r²SCAN predicts that RbScAs2O7 (P21/c) has a mean Bader effective charge Q_B of Rb of 0.90 e, a mean Bader effective charge Q_B of Sc of 2.21 e, a mean Bader effective charge Q_B of As of 2.85 e and a mean Bader effective charge Q_B of O of -1.26 e.
r²SCAN gives YCu2In3 (P6/mmm) a mean Bader effective charge Q_B of Y of 1.61 e, a mean Bader effective charge Q_B of Cu of -0.45 e and a mean Bader effective charge Q_B of In of -0.24 e.